Crystal & Functional & Remark & Standard deviation over sites beside voids of the energy as two hydroxyls less that as the whole molecule [eV] \\
\hline
one extra H2O molecule (intact or dissociated into two OH groups) in amorphous In-Ga-Zn-O (In:Ga:Zn = 2:1:3) & HSE06 & a learned potential made the glass; not checked against measurements, and a related check on crystals missed & 0.54 \\
one extra H2O molecule (intact or dissociated into two OH groups) in amorphous In-Ga-Zn-O (In:Ga:Zn = 1:1:2) & HSE06 (relaxed in HSE06) & a learned potential made the glass; not checked against measurements, and a related check on crystals missed & 0.32 \\
one extra H2O molecule (intact or dissociated into two OH groups) in amorphous In-Ga-Zn-O (In:Ga:Zn = 3:2:1) & HSE06 & a learned potential made the glass; not checked against measurements, and a related check on crystals missed & 0.38 \\
H2O/2OH defect from one additional water molecule in reduced-density a-InGaZnO$_{4}$ (5.53 g/cm³) & HSE06 (relaxed in HSE06) & a learned potential made the glass; not checked against measurements, and a related check on crystals missed & 0.28 \\